Calculated properties

According to ωB97M-V//r²SCAN+rVV10 with a CCSD(T) cluster correction, the etch step (*O)Si(CH3)3 + H2O(g) → *OH + Si(CH3)3(OH)(g) (H2O breaking the last Si-O back bond) on α-cristobalite SiO2(101) with 2.4 OSiMe3 and 2.4 OH per nm² (1.63 nm² cell) (remark: r2SCAN+rVV10 missed its lab check on barriers; a higher saddle may lie on the way) has an intrinsic barrier from the adsorbed state of 1.91 eV, a transition state energy with respect to the separated reactants of 1.16 eV and an Ea,rev (from the adsorbed products) of 1.76 eV.